DFT results

## V2O3 (P21/m)
r2SCAN+U results
maximum atomic magnetic moment μ_max: 1.50 μ_B
magnetisation μ_0M: 0.00 T
energetic preference for ferromagnetism over the lowest-lying alternative ordering: -15 meV per magnetic atom
experiment: V2O3 (monoclinic, C2/c): ordered moment = 1.2 μB (for V, low-temperature insulating phase)